First-principles data

With r²SCAN+rVV10, we obtain for rutile manganese(II) fluoride (space group P4₂/mnm) a net magnetization of 0.00 μB/atom.

With r²SCAN+rVV10, we obtain for KNaP3 (space group Fmmm) a net magnetization of 0.00 μB/atom.

Calculations on Si2F7 (space group C2/m) with r²SCAN+D4 yield a net magnetization of 0.00 μB/atom.

With PBE, we obtain for ThGeTe (space group I4/mmm) a net magnetization of 0.00 μB/atom.

Calculations on PtSnS (space group R3) with r²SCAN+rVV10 yield a net magnetization of 0.00 μB/atom.

With r²SCAN+rVV10, we obtain for Sr₂BN₂I (space group R-3m) a net magnetization of 0.00 μB/atom.

Calculations on LuMoB₄ (space group Cmmm) with r2SCAN yield a net magnetization of 0.00 μB/atom.

Calculations on TbAu2In (space group Fm-3m) with r2SCAN (remark: 4f moments left out) yield a net magnetization of 0.00 μB/atom.

With PBE, we obtain for Zn₃Mn₅O₁₂ (space group P1) a net magnetization of 0.00 μB/atom.

With r2SCAN, we obtain for CaNiSb (space group Pnma) a net magnetization of 0.00 μB/atom.

With r2SCAN, we obtain for Lu₂Mg₂Co₁₅ (space group P-3m1) a net magnetization of 1.29 μB/atom.

Calculations on UFe₂P₂ (space group I4/mmm) with PBE yield a net magnetization of 0.00 μB/atom.

Calculations on sodium hexachlorotitanate(III) (Na₃TiCl₆) (space group P2₁/c) with r2SCAN yield a net magnetization of 0.10 μB/atom.

With r2SCAN, we obtain for Cs₄Al₃F₁₃ (space group P4/mmm) a net magnetization of 0.00 μB/atom.

Calculations on Ba12Ni2Sn5 (space group P-6) with r2SCAN yield a net magnetization of 0.00 μB/atom.

With HSE06, we obtain for BaSm₂CoO₅ (space group Immm) (remark: 4f moments left out) a net magnetization of 0.00 μB/atom.

Calculations on YBr3 (space group Fddd) with r²SCAN+D4 yield a net magnetization of 0.00 μB/atom.

Calculations on Zn₃V₄(PO₄)₆ (space group P-1) with r²SCAN+U yield a net magnetization of 0.00 μB/atom.

With r2SCAN, we obtain for K3CrMn2P3 (space group Cmme) a net magnetization of 0.00 μB/atom.

Calculations on UHf₂ZrN₄ (space group R-3m) with r2SCAN (remark: the magnetic order is undecided) yield a net magnetization of 0.26 μB/atom.

With r²SCAN+rVV10, we obtain for AcGaN (space group C2/m) a net magnetization of 0.00 μB/atom.

Calculations on TiV2GeSi (space group I4/mmm) with r2SCAN yield a net magnetization of 0.00 μB/atom.

With r2SCAN, we obtain for NaLiMg₂Bi₂ (space group P-3m1) a net magnetization of 0.00 μB/atom.

With r2SCAN, we obtain for Mg₅Mn₂Sn₂Te₃ (space group I4/mmm) a net magnetization of 0.00 μB/atom.